DFT results

| formula | symmetry | system | functional | energy of formation [eV/atom] | observed |
|---|---|---|---|---|---|
| CaB$_2$C$_2$ | I4/mcm | - | DFT (r2SCAN) | -0.43 | - |
| ordered Ni$_2$Ge$_{0.5}$Si$_{0.5}$ | P2$_1$/m | spin polarisation off | DFT (r2SCAN) | -0.39 | - |
| FeTiO3 | Immm | - | r²SCAN+U | -2.47 | FeTiO3 (ilmenite, R-3): formation enthalpy = -1239 kJ/mol (298 K) |
| Bi2ThO4Cl2 | I4/mmm | - | DFT (r2SCAN) | -2.31 | - |
| LiTaN$_2$ | R$\bar{3}$m | - | DFT-PBE | -1.03 | - |
| Ba2MgO3 | Immm | - | DFT (r2SCAN) | -2.65 | - |
| Tl$_2$CoPdF$_6$ | P4/mmm | - | r²SCAN+U | -1.94 | - |
| Cs$_2$Rb$_2$Ni$_3$In$_5$ | P$\bar{3}$m1 | - | DFT (r2SCAN) | -0.19 | - |
| TaCo$_3$ | P6$_3$/mmc | - | DFT (r2SCAN) | -0.08 | - |
| BaC6 | P63/mmc | - | DFT (r2SCAN) | -0.14 | - |
| SrAu$_2$Sn$_2$ | I4/mmm | - | DFT (r2SCAN) | -0.55 | - |
| Ca4CdZnS4 | I4/mmm | - | r²SCAN+rVV10 | -1.77 | - |
| CsAgF$_2$ | I4/mcm | - | DFT (r2SCAN) | -2.01 | - |
| Pb3(PO4)2 | C2/c | - | DFT (r2SCAN) | -2.07 | formation enthalpy = -2594 kJ/mol (298.15 K) |
| CsTaSe$_3$ | P6$_3$mc | - | DFT (r2SCAN) | -1.18 | - |
| Li$_2$Ca$_2$MgO$_4$ | R$\bar{3}$m | - | DFT (r2SCAN) | -2.69 | - |
| ZnMn$_3$Te$_4$ | I$\bar{4}$2m | - | r²SCAN+rVV10 | -0.53 | - |
| CsAgCl$_2$ | P4/nmm | - | DFT-PBEsol | -1.26 | - |
| CsZnNiF$_6$ | Imma | - | r²SCAN+U | -2.46 | - |
| FeCoAs | P$\bar{6}$2m | - | DFT-PBE | -0.13 | - |
| Lu$_2$Ag$_2$Tl | P4/mbm | - | DFT (r2SCAN) | -0.29 | - |
| WTcO$_4$Cl$_2$ | I4/mmm | - | r²SCAN+rVV10 | -1.56 | - |
| Nb$_2$SiTe$_4$ | P2$_1$/c | - | DFT (r2SCAN) | -0.56 | - |
| K3NiO2(SeO3) | P-1 | - | r²SCAN+U | -1.44 | - |